- intermetallic Au5Li4 in I4/mmm, #139: DFT-LDA (remark: doubtful) average DOS within approximately ±0.2 eV of the Fermi level 0.342 states/eV per atom